| Crystal | Theory | Result |
|---|---|---|
| atomic oxygen on the Pt monolayer supported on Os(0001) at a strain of +8% | PET-MAD (a learned potential) | adsorption energy of atomic oxygen at 1/4 monolayer coverage -2.26 eV; adsorption energy E_ads of the O added between 1/4 and 1/2 ML -1.72 eV; E_ads(O) from 1/2 to 1 ML -0.696 eV; surface-normal vibrational wavenumber of O at 1/4 ML 355 cm^-1 |
| oxygen on a monolayer of Pt on Os on Re(0001) at +3% strain | PET-MAD (a learned potential) | adsorption energy of atomic oxygen at 1/4 monolayer coverage -1.94 eV; adsorption energy E_ads of the O added between 1/4 and 1/2 ML -1.41 eV; E_ads(O) from 1/2 to 1 ML -0.332 eV; surface-normal vibrational wavenumber of O at 1/4 ML 383 cm^-1 |
| atomic oxygen on a +1% strained Pd(111) surface | BEEF-vdW (VASP, free layers: 2, k points: 12, layers: 6) | adsorption energy of atomic oxygen at 1/4 monolayer coverage -1.15 eV; adsorption energy E_ads of the O added between 1/4 and 1/2 ML -0.573 eV; E_ads(O) from 1/2 to 1 ML 0.589 eV; work-function change Δφ at 1/4 monolayer 0.60 eV; surface-normal vibrational wavenumber of O at 1/4 ML 410 cm^-1 |
| oxygen on a monolayer of Ni on Rh on Cu(111) at +5% strain | PET-MAD (a learned potential) | adsorption energy of atomic oxygen at 1/4 monolayer coverage -4.13 eV; adsorption energy E_ads of the O added between 1/4 and 1/2 ML -3.46 eV; E_ads(O) from 1/2 to 1 ML -2.10 eV; surface-normal vibrational wavenumber of O at 1/4 ML 447 cm^-1 |
| atomic oxygen on a +7% strained Ru(0001) surface | r2SCAN (VASP, free layers: 2, layers: 4) | adsorption energy of atomic oxygen at 1/4 monolayer coverage -3.42 eV; surface-normal vibrational wavenumber of O at 1/4 ML 408 cm^-1 |
| oxygen on a monolayer of Tc on W(110) | BEEF-vdW (Quantum ESPRESSO) | adsorption energy of atomic oxygen at 1/4 monolayer coverage -3.56 eV; adsorption energy E_ads of the O added between 1/4 and 1/2 ML -3.10 eV; E_ads(O) from 1/2 to 1 ML -2.55 eV; work-function change Δφ at 1/4 monolayer 0.52 eV; surface-normal vibrational wavenumber of O at 1/4 ML 484 cm^-1 |
| oxygen on W(110) at -2% strain | PET-MAD (a learned potential) | adsorption energy of atomic oxygen at 1/4 monolayer coverage -4.74 eV; adsorption energy E_ads of the O added between 1/4 and 1/2 ML -4.93 eV; E_ads(O) from 1/2 to 1 ML -4.31 eV; surface-normal vibrational wavenumber of O at 1/4 ML 519 cm^-1 |
| O_ads on Os/Pt(111) capped with one monolayer of Re (strain = +2%) | RPA (GPAW) | adsorption energy of atomic oxygen at 1/4 monolayer coverage -3.75 eV |